Calculated properties

Within MACE-MPA-0+D3(BJ) (machine-learned potential), ordered Mg0.5Hg0.5O [P3m1] is found to have an enthalpy of formation of -1.5 eV per atom.

Within MACE-MPA-0+D3(BJ) (machine-learned potential), an ultrathin sheet of Sb2Se2Te [R3m] (number of layers: 1) is found to have an enthalpy of formation of -0.2 eV per atom.

Within PET-OMAD-S+D3(BJ) (machine-learned potential), Ga6Te2SSe3 [P321] is found to have an enthalpy of formation of -0.5 eV per atom.

Within r²SCAN+rVV10, TiGeSi [C2/c] (remark: doubtful: it includes the strain energy of another functional's geometry) is found to have an enthalpy of formation of -0.5 eV per atom.

ordered Na0.5Li0.5Ta0.5Nb0.5O3 [R3] was studied in DFT-LDA (remark: doubtful: it includes the strain energy of another functional's geometry), where its enthalpy of formation equals -2.9 eV per atom.

Within PBE+D3, ordered InAl0.5Ga0.5S3 [R3] is found to have an enthalpy of formation of -0.8 eV per atom.

chalcopyrite-type LiPN2 was studied in GGA-PBE, where its enthalpy of formation equals -0.8 eV per atom.

Within RPBE+D3, a sheet of In2SeS [R3m] (1 layer) (remark: doubtful: it includes the strain energy of another functional's geometry) is found to have an enthalpy of formation of -0.5 eV per atom.

Within RPBE, C14 ScMn2 (remark: doubtful: it includes the strain energy of another functional's geometry) is found to have an enthalpy of formation of -0.1 eV per atom.

Within GGA-PBEsol, ordered Ba0.25Sr0.75SnO3 [P-42m] (remark: doubtful: it includes the strain energy of another functional's geometry) is found to have an enthalpy of formation of -2.3 eV per atom.

An ultrathin sheet of HfTe2 (hafnium ditelluride) [P-3m1] (number of layers: 1) was studied in PBE+D3(BJ), where its enthalpy of formation equals -0.7 eV per atom.

Within GGA-PBEsol, Ga2B4N3P3 [Cm] is found to have an enthalpy of formation of -0.2 eV per atom.